Simulation summary

1. HfTi2Zn3 (P-3m1): AM05 (remark: doubtful: it includes the strain energy of another functional's geometry) formation energy -0.20 eV per atom
2. InSSeZr (#160): r2SCAN formation energy -1.22 eV per atom
3. Cu2I6Te (#148): r2SCAN+rVV10 formation energy -0.41 eV per atom
4. Ga4NPAs2 (Amm2): PET-MAD-S 1.6 (machine-learned potential) formation energy -0.29 eV per atom
5. Co4Zn (#87): LDA (remark: doubtful: it includes the strain energy of another functional's geometry) formation energy 0.06 eV per atom
6. SbTaTi2 (#123): TM formation energy -0.41 eV per atom
7. Al2PdRu (#225): RPA@r2SCAN formation energy -0.81 eV per atom
8. Ag2SSiTe3Zn (#8): PET-OMAD-S (machine-learned potential) formation energy -0.17 eV per atom
9. BaNi (#194): HSE06 formation energy 0.07 eV per atom
10. ordered InSb0.25P0.75 (#8): r2SCAN formation energy -0.29 eV per atom
11. ordered AgGaS1.5Te0.5 (#5): HSE06 formation energy -0.56 eV per atom
12. CsBeAs (P4/nmm): PBEsol formation energy -0.33 eV per atom
13. C-type lutetium pyrosilicate: r2SCAN+D3(BJ)-ATM formation energy -3.52 eV per atom
14. Hf2VNbN4 (P3m1): AM05 (remark: doubtful: it includes the strain energy of another functional's geometry) formation energy -1.39 eV per atom
15. HfLuNbO6 (#163): r2SCAN formation energy -3.45 eV per atom
16. Bi6O8S (#148): SevenNet-0 (machine-learned potential) formation energy -1.16 eV per atom
17. ordered Hg0.125Zn0.875Te (#156): r2SCAN formation energy -0.51 eV per atom
18. Ca2Pt3Si (#166): LDA formation energy -1.03 eV per atom
19. CoNi3Si6V2 (#42): AM05 formation energy -0.47 eV per atom
20. ordered Cd2PbS0.5Se2.5 (#156): r2SCAN formation energy -0.65 eV per atom
21. GeSe2Sn2Te (#156): BEEF-vdW formation energy -0.33 eV per atom
22. YCuTe2 (P-3m1): HSE06 formation energy -1.06 eV per atom
23. ordered W0.5Mo0.5Se1.5Te0.5 (#156): HSE06+D3(BJ) formation energy -0.57 eV per atom
24. BaCaGaPt (#160): PET-OMAD-S (machine-learned potential) formation energy -0.65 eV per atom
25. 4H-tin(IV) sulfide: LDA (remark: doubtful: it includes the strain energy of another functional's geometry) formation energy -0.52 eV per atom; vs expt.: SnS2 (P-3m1): formation enthalpy = -167.4 kJ/mol (298 K)
26. Ba2TaSnO6 (P4/mmm): LDA formation energy -2.99 eV per atom
27. AuGaMgY (#216): r2SCAN formation energy -0.68 eV per atom
28. InLaCuGa2 (I-4m2): r2SCAN formation energy -0.52 eV per atom
29. Ga2N4SnZn (#6): PBEsol formation energy -0.27 eV per atom
30. C2HfMo3N4Zr2 (#38): LDA (remark: doubtful: it includes the strain energy of another functional's geometry) formation energy -1.13 eV per atom
31. ordered In0.25Ga0.75As (#115): OFR2 formation energy -0.36 eV per atom
32. PtTiZn (#99): HSE06 formation energy -0.66 eV per atom